β-ferrous molybdate (C2/m) was studied in hybrid DFT (HSE06), where its maximum absolute local magnetic moment on Fe (atomic-sphere integration) equals 3.47 μB. Within hybrid DFT (HSE06), KLiPuBr5 (C2/c) is found to have a calculated E_gap of 3.3 eV. Rb2Cu3NpF12 (C2) was studied in r²SCAN+rVV10, where its Cu–F nearest-neighbor distance equals 1.87 Å, its Np–F nearest-neighbor distance equals 2.20 Å and its Rb–F nearest-neighbor distance equals 2.92 Å. Within DFT (r2SCAN), LiBaF4 (P-1) is found to have an E_f of -3.1 eV/atom. HfZrNb14 (Cmmm) was studied in DFT (r2SCAN), where its imaginary part of the interband dielectric function at 3 eV equals 18 and its imaginary part of the interband dielectric function at 5 eV equals 17. Within DFT (r2SCAN), Mg7InSn2 (I4/mmm) is found to have a R(450 nm) of 69 %, a R(550 nm) of 64 %, a R(633 nm) of 60 % and a R(650 nm) of 60 %. Within r²SCAN + spin-orbit coupling, MgZr4Co5 (P4/mmm) is found to have a spin magnetization of 0.21 T. Hg(ClO3)(OH) (Pbcm) was studied in r²SCAN+rVV10, where its Cl NQCC (absolute value) equals 56.9 MHz and its highest Cl NQR frequency equals 28.5 MHz.